Calculated properties

| Compound | Space group | Functional | Result |
|---|---|---|---|
| Rb2Pa(BO3)2 | R-3m, No. 166 | r²SCAN | NN B–O separation 1.38 angstrom; NN Pa–O separation 2.27 angstrom; NN Rb–O separation 2.96 angstrom |
| SrLa3Te4 | Cmmm, No. 65 | r2SCAN+rVV10 | NN La–Te separation 3.24 angstrom; NN Sr–Te separation 3.25 angstrom |
| Ba2BiCoO5 | Cmc21 | r2SCAN+U | NN Co–O separation 1.82 angstrom; NN Bi–O separation 2.07 angstrom; NN Ba–O separation 2.62 angstrom |
| VMn4Al3 | P4/mmm, No. 123 | r²SCAN | NN V–Mn separation 2.60 angstrom; NN Mn–Al separation 2.64 angstrom |
| Ba2Pd4BiAs3 | P-4m2, No. 115 | r²SCAN | NN Pd–As separation 2.56 angstrom; NN Pd–Bi separation 2.73 angstrom; NN Ba–Pd separation 3.41 angstrom |
| La8InGa2 | Immm, No. 71 | r²SCAN | smallest lanthanum–lanthanum separation d_min 2.96 angstrom; NN La–Ga separation 3.25 angstrom; NN La–In separation 3.45 angstrom |
| VPd3Pt4 | C2/m | r²SCAN | NN Pd–Pt separation 2.69 angstrom; NN V–Pd separation 2.70 angstrom; NN V–Pt separation 2.73 angstrom |
| Sr2EuReO6 | P21/c | r²SCAN | NN Re–O separation 1.93 angstrom; NN Eu–O separation 2.34 angstrom; NN Sr–O separation 2.51 angstrom |
| LuFe2 | P63/mmc | r²SCAN | smallest iron–iron separation d_min 2.52 angstrom; NN Lu–Fe separation 3.00 angstrom |
| LiY5S8 | I-4, No. 82 | r²SCAN | NN Li–S separation 2.72 angstrom; NN Y–S separation 2.72 angstrom |
| NbPtSe4 | Cm, No. 8 | r2SCAN+rVV10 | NN Nb–Se separation 2.46 angstrom; NN Pt–Se separation 2.52 angstrom |
| PdGa2Br8 | C2/m, No. 12 | r2SCAN+rVV10 | NN Ga–Br separation 2.27 angstrom; NN Pd–Br separation 2.46 angstrom |
| Na4DySc3Te8 | R-3m | r2SCAN+rVV10 | NN Sc–Te separation 2.95 angstrom; NN Dy–Te separation 3.04 angstrom; NN Na–Te separation 3.13 angstrom |
| Na2PtH6 | Fm-3m | r²SCAN | NN Pt–H separation 1.64 angstrom; NN Na–H separation 2.58 angstrom |
| Zr3Co6Si2 | Im-3m, No. 229 | r²SCAN | NN Co–Si separation 2.37 angstrom; NN Zr–Co separation 2.65 angstrom |
| Sr2IrAuC | P4/mmm, No. 123 | r²SCAN | NN Ir–C separation 1.92 angstrom; NN Sr–C separation 2.74 angstrom; NN Sr–Au separation 3.35 angstrom |
| Mg2Au8Al | Immm | r²SCAN | NN Au–Al separation 2.51 angstrom; NN Mg–Au separation 2.78 angstrom |
| PdPtBi2 | P-3m1, No. 164 | r²SCAN | NN Pd–Pt separation 2.82 angstrom; NN Pt–Bi separation 2.85 angstrom |
| Tl2CeU2S6 | C2/m, No. 12 | r2SCAN+rVV10 | NN U–S separation 2.75 angstrom; NN Ce–S separation 2.83 angstrom; NN Tl–S separation 3.21 angstrom |
| Rb2BaCdF6 | P2_1/c, No. 14 | r²SCAN | NN Cd–F separation 2.24 angstrom; NN Ba–F separation 2.55 angstrom; NN Rb–F separation 2.80 angstrom |
| RbKS | Pnma, No. 62 | r2SCAN+rVV10 | NN K–S separation 3.11 angstrom; NN Rb–S separation 3.36 angstrom |
| Ca2La3Sb3 | P6_3/mcm, No. 193 | r2SCAN+rVV10 | NN La–Sb separation 3.21 angstrom; NN Ca–Sb separation 3.33 angstrom |
| C30H24N10O2 | P-1, No. 2 | r2SCAN+rVV10 | NN H–O separation 1.00 angstrom; NN H–N separation 1.03 angstrom; NN C–H separation 1.08 angstrom; NN C–N separation 1.33 angstrom; NN C–O separation 1.36 angstrom |
| Rb2Zn(N3)4 | Pca2_1, No. 29 | r²SCAN | smallest nitrogen–nitrogen separation d_min 1.15 angstrom; NN Zn–N separation 1.98 angstrom; NN Rb–N separation 3.00 angstrom |